DFT results

Task: estimate the r2SCAN meta-GGA result for La<sub>6</sub>MgIn in P4/mmm.
Answer: highest magnetic moment on any atom 0.37 μB, magnetic polarization J 0.03 T and absolute value of the spin polarization at E<sub>F</sub> 17 %

Q: What does r2SCAN meta-GGA give for LiMgV<sub>4</sub>N<sub>6</sub> in P6<sub>3</sub>22?
A: The highest magnetic moment on any atom is 0.30 μB, the magnetic polarization J is 0.00 T, the absolute value of the spin polarization at E<sub>F</sub> is 0.00 % and the energy by which FM order is favored over the best competing order is -6 meV per magnetic atom.

Task: estimate the r2SCAN meta-GGA result for SnV<sub>6</sub>O<sub>12</sub> in R-3 (remark: the magnetic order is undecided).
Answer: highest magnetic moment on any atom 1.33 μB, magnetic polarization J 0.61 T, absolute value of the spin polarization at E<sub>F</sub> 100 % and energy by which FM order is favored over the best competing order 1 meV per magnetic atom

Q: What does r2SCAN meta-GGA give for HfTiNb2 in F-43m?
A: The highest magnetic moment on any atom is 1.12 μB, the magnetic polarization J is 0.23 T, the absolute value of the spin polarization at E<sub>F</sub> is 32 % and the energy by which FM order is favored over the best competing order is 74 meV per magnetic atom.

Task: estimate the r2SCAN+U result for Ca<sub>4</sub>CrV<sub>3</sub>O<sub>12</sub> in P-1.
Answer: highest magnetic moment on any atom 2.30 μB, magnetic polarization J 0.00 T and energy by which FM order is favored over the best competing order -12.4 meV per magnetic atom

Task: estimate the r2SCAN meta-GGA result for YF<sub>2</sub> in I4/mmm (remark: the magnetic order is undecided).
Answer: highest magnetic moment on any atom 0.20 μB, magnetic polarization J 0.22 T and absolute value of the spin polarization at E<sub>F</sub> 31 %

Task: estimate the r2SCAN+U result for Ni<sub>11</sub>O<sub>12</sub> in P-3m1.
Answer: highest magnetic moment on any atom 1.69 μB, magnetic polarization J 0.21 T, absolute value of the spin polarization at E<sub>F</sub> 48 % and energy by which FM order is favored over the best competing order -55 meV per magnetic atom

Q: What does r2SCAN meta-GGA give for Fe<sub>5</sub>CoB<sub>2</sub> in I-4m2?
A: The highest magnetic moment on any atom is 2.99 μB, the magnetic polarization J is 2.14 T, the absolute value of the spin polarization at E<sub>F</sub> is 1 % and the energy by which FM order is favored over the best competing order is 20 meV per magnetic atom.

Task: estimate the r2SCAN meta-GGA result for ScMnCo<sub>2</sub> in Fm-3m.
Answer: highest magnetic moment on any atom 3.24 μB, magnetic polarization J 0.98 T, absolute value of the spin polarization at E<sub>F</sub> 42 % and energy by which FM order is favored over the best competing order 72 meV per magnetic atom

Q: What does r2SCAN meta-GGA give for Nb2Fe4ZnSn in R-3m?
A: The highest magnetic moment on any atom is 2.46 μB, the magnetic polarization J is 0.00 T, the absolute value of the spin polarization at E<sub>F</sub> is 0.00 % and the energy by which FM order is favored over the best competing order is -159 meV per magnetic atom.

Task: estimate the r2SCAN+rVV10 result for La<sub>3</sub>Tl in Pm-3m (remark: the magnetic order is undecided).
Answer: highest magnetic moment on any atom 0.20 μB, magnetic polarization J 0.08 T, absolute value of the spin polarization at E<sub>F</sub> 17 % and energy by which FM order is favored over the best competing order 3 meV per magnetic atom

Q: What does r2SCAN+U give for Mg<sub>4</sub>NiO<sub>5</sub> in P6<sub>3</sub>/mmc (remark: the magnetic order is undecided)?
A: The highest magnetic moment on any atom is 1.69 μB, the magnetic polarization J is 0.25 T and the energy by which FM order is favored over the best competing order is 0.0 meV per magnetic atom.